Calculations on the Mg-Nb-Ga compound MgNbGa₂ in P4/mmm, No. 123 with HSE06 (remark: doubtful: it includes the strain energy of another functional's geometry) yield an enthalpy of formation of -0.2 eV/atom.

Experiment gives SrHfO3 (Pnma) a formation enthalpy of -426.26 kcal/mol (298 K). With r2SCAN+D3(BJ)-ATM, we obtain for strontium hafnium oxide in R-3, No. 148 an enthalpy of formation of -3.6 eV/atom.

Calculations on ordered V₄Mo₀.₅W₀.₅Al in I4/mmm, No. 139 with PET-OMat-S (machine-learned potential) yield an enthalpy of formation of -0.1 eV/atom.

Calculations on In5P4As in I-4m2 with r2SCAN yield an enthalpy of formation of -0.4 eV/atom.